Formula	Symmetry	Case	Method	Remark	Result
SnSSe	Cm	+2% biaxial strain in the (001) plane	PBE+D3(BJ)	-	electron effective mass m* 0.34 mₑ
3C-SiC	-	uniaxially strained by +3% along [110]	SevenNet-l3i5 (machine-learned potential)	-	strain energy E$_s$ 9.354 meV/atom; uniaxial stress (+ tensile, − compressive) 9.557 GPa
Fe$_4$O$_5$	Cmcm	-	r2SCAN	not the ground state; doubtful: the average over energy may be far from the value at the Fermi level itself, and can even change the other way	N(E) within ~0.4 eV of E$_F$ 0.341 states/eV per atom; spin polarization near the Fermi level -97.40 %
YInN2	Cmmm	-	PBE	-	electron effective mass m* 0.13 mₑ
Ca$_2$TiSnO$_6$	Pmm2	-	rigid-ion Morse (force field)	doubtful	frequency of the lowest Γ-point optical mode (negative values denote imaginary frequencies) 72.15 cm-1
ordered ZnS$_{0.5}$Se$_{0.5}$	P3m1	uniaxially strained by +2% along [11$\bar{2}$0]	LDA	-	strain energy E$_s$ 2.167 meV/atom; uniaxial stress (+ tensile, − compressive) 1.796 GPa
SnSi$_5$	C2/m	+3% biaxial strain parallel to (100)	HSE06@PBE	-	theoretical bandgap energy 0.75 eV
Zn5S3Se2	Cm	+2% uniaxial strain along [001]	PET-MAD-S 1.6 (machine-learned potential)	-	strain energy E$_s$ 2.698 meV/atom; uniaxial stress (+ tensile, − compressive) 2.132 GPa